Calculations on BCd in R-3m with PBEsol yield a phonon-limited basal-plane resistivity at 300 K of 8.833 μΩ-cm, a c-axis ρ_e-ph at 300 K of 9.369 μΩ-cm, a λ of 0.991 and a mean free path l_e of conduction electrons at 300 K of 12.05 nm. With PBEsol, we obtain for MoTa2W3 in Amm2 a frequency of the lowest Γ-point optical mode (negative values denote imaginary frequencies) of 119.8 1/cm, a λ of 0.196 and a mean free path l_e of conduction electrons at 300 K of 22.45 nm.